{"compound": "thermal atomic layer deposition of ruthenium on the Ru(10-15) surface with Ru(tmm)(CO)3 followed by O2 and then H2", "system": "doses: 10 Pa for 2 s then 100 Pa for 10 s then 100 Pa for 10 s, with 5 s purges, tmm: trimethylenemethane", "method": "a mean-field microkinetic model on rev-vdW-DF2 (worse than guessing on published processes)", "remark": "this model missed its lab check; every site acts as a step edge in the model; the precursor already loosens a ligand as it lands; the model has no sink for the precursor's carbon, so any that stays limits growth; self-limited growth", "net per-cycle Ru growth at 200 °C [atoms/nm²]": 4.5, "net per-cycle Ru growth at 300 °C [atoms/nm²]": 4.7, "net per-cycle Ru growth at 400 °C [atoms/nm²]": 4.5}